Simulation summary

aqueous [Mn(C6H5O7)(H2O)4]⁻, octahedral, sextet, ligand bound by 2 carboxyl O, protonated at alcohol O; ligand, in any protonation state: citrate | B3LYP-D4/C-PCM with no outer waters | O-H bond distance (most positive H) 0.971 Å | vibrational ZPE 564.4 kJ/mol | CN_Mn 6